DFT results

Task: estimate the r2SCAN with HSE06's shift result for non-crystalline (Al2O3)0.224(HfO2)0.342(TiO2)0.342(Sc2O3)0.092 (remark: a learned potential made the glass).
Answer: theoretical Tauc band gap 4.39 eV and refractive index at 633 nm 2.053

Task: estimate the r2SCAN with HSE06's shift result for non-crystalline Ge22As26Se52 (remark: a learned potential made the glass; this method failed a lab check: Tauc gap, between like materials).
Answer: theoretical Tauc band gap 1.29 eV

Q: What does r2SCAN with HSE06's shift give for non-crystalline (In2O3)0.802(WO3)0.198 (remark: a learned potential made the glass)?
A: The theoretical Tauc band gap is 2.64 eV and the refractive index at 633 nm is 2.121.

Task: estimate the r2SCAN with HSE06's shift result for non-crystalline (MgO)0.5(ZrO2)0.5 (remark: a learned potential made the glass).
Answer: theoretical Tauc band gap 5.29 eV and refractive index at 633 nm 1.991

Q: What does r2SCAN with HSE06's shift give for non-crystalline Si0.93Zr0.07O0.461N1.026 (remark: a learned potential made the glass)?
A: The theoretical Tauc band gap is 3.90 eV and the refractive index at 633 nm is 1.937.

Q: What does r2SCAN with HSE06's shift give for amorphous Ta89Sr11 oxide (remark: a learned potential made the glass)?
A: The theoretical Tauc band gap is 4.71 eV and the refractive index at 633 nm is 2.076.

Q: What does r2SCAN with HSE06's shift give for non-crystalline Ge36As34Te30 (remark: a learned potential made the glass; this method failed a lab check: Tauc gap, between like materials)?
A: The theoretical Tauc band gap is 0.462 eV.

Q: What does r2SCAN with HSE06's shift give for non-crystalline (HfO2)0.61(SiO2)0.39 (remark: a learned potential made the glass)?
A: The theoretical Tauc band gap is 5.91 eV and the refractive index at 633 nm is 1.873.

Q: What does r2SCAN with HSE06's shift give for non-crystalline (ZrO2)0.77(GeO2)0.05(TeO2)0.18 (remark: a learned potential made the glass)?
A: The theoretical Tauc band gap is 4.42 eV and the refractive index at 633 nm is 2.151.

Task: estimate the r2SCAN with HSE06's shift result for non-crystalline (SnO2)0.495(ZnO)0.286(In2O3)0.099(HfO2)0.121 (remark: a learned potential made the glass).
Answer: theoretical Tauc band gap 2.49 eV and refractive index at 633 nm 2.072

Task: estimate the r2SCAN with HSE06's shift result for non-crystalline (ZrO2)0.683(Ta2O5)0.162(SiO2)0.12(Nb2O5)0.036 (remark: a learned potential made the glass).
Answer: theoretical Tauc band gap 4.70 eV and refractive index at 633 nm 2.113

Task: estimate the r2SCAN with HSE06's shift result for non-crystalline Hf0.43Si0.4La0.17O1.441N0.316 (remark: a learned potential made the glass).
Answer: theoretical Tauc band gap 4.76 eV and refractive index at 633 nm 1.973

Task: estimate the r2SCAN with HSE06's shift result for non-crystalline Al0.76Si0.24O0.679N0.627 (remark: a learned potential made the glass).
Answer: theoretical Tauc band gap 4.68 eV and refractive index at 633 nm 1.861

Task: estimate the r2SCAN with HSE06's shift result for amorphous Si-Mg-O-N (cation ratio Si:Mg = 91:9, N/(N+O) = 0.77) (remark: a learned potential made the glass).
Answer: theoretical Tauc band gap 4.87 eV and refractive index at 633 nm 1.924

Task: estimate the r2SCAN with HSE06's shift result for non-crystalline Ge5Si5Te90 (remark: a learned potential made the glass; this method failed a lab check: Tauc gap, between like materials).
Answer: theoretical Tauc band gap 0.632 eV

Task: estimate the r2SCAN with HSE06's shift result for non-crystalline (HfO2)0.675(Al2O3)0.132(Y2O3)0.099(La2O3)0.093 (remark: a learned potential made the glass).
Answer: theoretical Tauc band gap 5.63 eV and refractive index at 633 nm 1.995

Task: estimate the r2SCAN with HSE06's shift result for non-crystalline Sb39Se61 (remark: a learned potential made the glass; this method failed a lab check: Tauc gap, between like materials).
Answer: theoretical Tauc band gap 1.38 eV

Task: estimate the r2SCAN with HSE06's shift result for amorphous Ge23As17Se60 (remark: a learned potential made the glass; this method failed a lab check: Tauc gap, between like materials).
Answer: theoretical Tauc band gap 1.58 eV

Q: What does r2SCAN with HSE06's shift give for non-crystalline (Ta2O5)0.79(Ga2O3)0.21 (remark: a learned potential made the glass)?
A: The theoretical Tauc band gap is 4.69 eV and the refractive index at 633 nm is 2.055.

Q: What does r2SCAN with HSE06's shift give for non-crystalline (Al2O3)0.408(SiO2)0.479(TiO2)0.113 (remark: a learned potential made the glass)?
A: The theoretical Tauc band gap is 4.44 eV and the refractive index at 633 nm is 1.672.

Q: What does r2SCAN with HSE06's shift give for amorphous La55Zr45 oxide (remark: a learned potential made the glass)?
A: The theoretical Tauc band gap is 5.17 eV and the refractive index at 633 nm is 2.112.

Q: What does r2SCAN with HSE06's shift give for amorphous Ta58Si25Hf17 oxide (remark: a learned potential made the glass)?
A: The theoretical Tauc band gap is 4.84 eV and the refractive index at 633 nm is 1.907.

Q: What does r2SCAN with HSE06's shift give for non-crystalline (Ga2O3)0.285(SnO2)0.556(ZnO)0.119(Al2O3)0.04 (remark: a learned potential made the glass)?
A: The theoretical Tauc band gap is 2.64 eV and the refractive index at 633 nm is 1.974.

Task: estimate the r2SCAN with HSE06's shift result for non-crystalline (SiO2)0.682(Na2O)0.176(BaO)0.141 (remark: a learned potential made the glass).
Answer: theoretical Tauc band gap 5.82 eV and refractive index at 633 nm 1.543

Q: What does r2SCAN with HSE06's shift give for non-crystalline Sb49Se10S41 (remark: a learned potential made the glass; this method failed a lab check: Tauc gap, between like materials)?
A: The theoretical Tauc band gap is 0.982 eV.

Q: What does r2SCAN with HSE06's shift give for non-crystalline (ZrO2)0.81(SrO)0.19 (remark: a learned potential made the glass)?
A: The theoretical Tauc band gap is 5.21 eV and the refractive index at 633 nm is 2.086.

Task: estimate the r2SCAN with HSE06's shift result for amorphous Si54Zr25Al21 oxynitride with 51% N (remark: a learned potential made the glass).
Answer: theoretical Tauc band gap 3.82 eV and refractive index at 633 nm 2.029

Q: What does r2SCAN with HSE06's shift give for non-crystalline (ZrO2)0.59(HfO2)0.41 (remark: a learned potential made the glass)?
A: The theoretical Tauc band gap is 5.12 eV and the refractive index at 633 nm is 2.161.

Task: estimate the r2SCAN with HSE06's shift result for non-crystalline (SiO2)0.316(SrO)0.294(Al2O3)0.13(ZrO2)0.26 (remark: a learned potential made the glass).
Answer: theoretical Tauc band gap 5.62 eV and refractive index at 633 nm 1.747

Q: What does r2SCAN with HSE06's shift give for glassy Ta2O5-La2O3 (molar ratio 88:12) (remark: a learned potential made the glass)?
A: The theoretical Tauc band gap is 4.74 eV and the refractive index at 633 nm is 2.071.

Q: What does r2SCAN with HSE06's shift give for non-crystalline (In2O3)0.351(ZnO)0.338(ZrO2)0.176(WO3)0.135 (remark: a learned potential made the glass)?
A: The theoretical Tauc band gap is 3.31 eV and the refractive index at 633 nm is 2.098.

Task: estimate the r2SCAN with HSE06's shift result for non-crystalline Ge45Te19Se36 (remark: a learned potential made the glass; this method failed a lab check: Tauc gap, between like materials).
Answer: theoretical Tauc band gap 0.837 eV